DFT results

Rb3KCdCl6 (R-3c) by r2SCAN+rVV10 → Cd–Cl nearest-neighbor distance 2.65 Å, K–Cl nearest-neighbor distance 3.07 Å, Rb–Cl nearest-neighbor distance 3.30 Å
SrLaPd (C2/m) by DFT (r2SCAN) → shortest Pd–Pd distance 2.90 Å, La–Pd nearest-neighbor distance 3.05 Å, Sr–Pd nearest-neighbor distance 3.19 Å
Y6FeAs2 (Pmc21) by DFT (r2SCAN) → Y–Fe nearest-neighbor distance 2.82 Å, Y–As nearest-neighbor distance 3.03 Å
Ba2Pd4GaGe3 (P-4m2) by DFT (r2SCAN) → Pd–Ge nearest-neighbor distance 2.56 Å, Pd–Ga nearest-neighbor distance 2.60 Å, Ba–Ga nearest-neighbor distance 3.42 Å
K2IrOs3O12 (C2) by DFT (r2SCAN) → Os–O nearest-neighbor distance 1.86 Å, Ir–O nearest-neighbor distance 1.94 Å, K–O nearest-neighbor distance 2.82 Å
Ti3FePt12 (P4/mmm) by DFT (r2SCAN) → Ti–Pt nearest-neighbor distance 2.71 Å, shortest Pt–Pt distance 2.76 Å, Fe–Pt nearest-neighbor distance 2.77 Å
AgSnSbTe3 (P21/m) by r2SCAN+rVV10 → Ag–Te nearest-neighbor distance 2.80 Å, Sb–Te nearest-neighbor distance 2.89 Å, Sn–Te nearest-neighbor distance 3.12 Å
RhTi3Te6 (R-3) by DFT (r2SCAN) → Rh–Te nearest-neighbor distance 2.72 Å, Ti–Te nearest-neighbor distance 2.76 Å